Calculated properties

We ran HISS on Sb replacing Cu in orthorhombic Cu<sub>2</sub>CaO<sub>3</sub> (Pmmn, no. 59) (1 in 16) and found that its density of states within about 0.4 eV of the Fermi level is 0.134 states/eV per atom.